Simulation summary

- CsCl-type SrO, under an applied pressure of 15 GPa: PBEsol hole conductivity effective mass (directional harmonic mean) 0.738 m0
- Mg2MnCl6 in C2/m, spins alternating (001) planes: HSE06 magnetization M 0.00 μB per atom
- orthorhombic Pt2Co4TaTi in Pmm2: PBEsol+DMFT largest long-lived d-shell local moment in the paramagnetic state 0.448 μ_B, largest unscreened (instantaneous) d-shell local moment 1.597 μ_B, quasiparticle mass enhancement factor m*/mb 1.587
- triclinic C6H16O14 in P-1, under an applied pressure of 8 GPa: r2SCAN+D3(BJ) electron effective mass m* 0.69 m0